First-principles data

* Ca3Zn3BiSb2H3 (R3): LDA formation enthalpy -0.61 eV/atom
* Sn3SSe5 (R3): LDA (remark: doubtful: it includes the strain energy of another functional's geometry) formation enthalpy -0.32 eV/atom
* Na2TeBr4I2 (C2/m): optB86b-vdW (remark: doubtful: it includes the strain energy of another functional's geometry) formation enthalpy -1.09 eV/atom
* Hf8CuRuRh2 (I4/mmm): PBEsol formation enthalpy -0.45 eV/atom
* Ga4Sn3GeSe4 (Cm): r²SCAN+D3(BJ) (remark: doubtful: it includes the strain energy of another functional's geometry) formation enthalpy -0.28 eV/atom
* Mn2CoGa (F-43m): PBEsol (remark: doubtful) formation enthalpy -0.18 eV/atom
* ScZrP2 (P4/mmm): r²SCAN formation enthalpy -1.64 eV/atom
* Cd6SSe4Te (P3m1): r²SCAN+rVV10 formation enthalpy -0.69 eV/atom
* AgAuSn (R-3m): BEEF-vdW (remark: doubtful: it includes the strain energy of another functional's geometry) formation enthalpy 0.00 eV/atom
* CuAlSiSe4 (I-4): PET-MAD-S 1.6 (machine-learned potential) formation enthalpy -0.66 eV/atom
* Y2CuAl3 (Cm): PBEsol formation enthalpy -0.47 eV/atom
* Zr3TiO (Pm-3m): RPA@r²SCAN formation enthalpy -1.14 eV/atom